ordered Hf₀.₅Zr₀.₅O₂(100) in #59 (7.2-Å-thick slab) was studied in GGA-PBE, where its IP equals 6.1 eV.

wurtzite indium antimonide(112̄0) (4.6-Å-thick slab) was studied in GGA-PBEsol, where its IP equals 5.0 eV. Experimentally, InSb (F-43m) has an ionisation energy of 4.77 eV.

A two-dimensional crystal of Bi₃SbSe₂Te₄ was studied in GGA-PBE (remark: doubtful), where its IP equals 5.7 eV.

phenacite-type germanium nitride(0001) (6.2-Å-thick slab) was studied in PBE+D3(BJ), where its IP equals 6.3 eV.

The (100) surface of MgCd2S3 in Pmn21 (6.1 Å film) was studied in HSE06@PBE, where its IP equals 6.7 eV.

PbSnSTe(112̄0) in #160 (8.8-Å-thick slab) was studied in HSEsol, where its IP equals 5.0 eV.

Within GGA-PBEsol, ordered Ga₀.₅Al₀.₅As(112̄0) in #156 (8.0-Å-thick slab) is found to have an IP of 5.4 eV.

Within GGA-PBEsol, a neutral vacancy on the S sublattice in a sheet of WSSe (calculated in a cell of 36 atoms) (remark: doubtful) is found to have an IP of 5.8 eV.

A two-dimensional crystal of ordered W₀.₅Mo₀.₅O₃ in #6 (1-layer) was studied in rev-vdW-DF2 (remark: doubtful), where its IP equals 8.4 eV.

Within HSE, t-zirconium dioxide(100) (9.0-Å-thick slab) is found to have an IP of 6.0 eV.

AgLiTe(110) in #216 (6.9-Å-thick slab) was studied in PBE+D3(BJ), where its IP equals 4.4 eV.

The (100) surface of LiAg3Cl4 in C2/m (19.1 Å film) was studied in GGA-PBE, where its IP equals 6.0 eV.

Na₆SiTe(112̄0) in #187 (5.3-Å-thick slab) was studied in GGA-PBE, where its IP equals 1.7 eV.

Bi₃SbS₂Te₄(010) in #8 (4.2-Å-thick slab) was studied in PBE+D4, where its IP equals 4.7 eV.

w-indium nitride(101̄0) (9.2-Å-thick slab) was studied in GGA-PBEsol, where its IP equals 5.2 eV.

The (001) surface of rock-salt CaS in Fm-3m (5.6 Å film) was studied in GGA-PBEsol, where its IP equals 4.9 eV.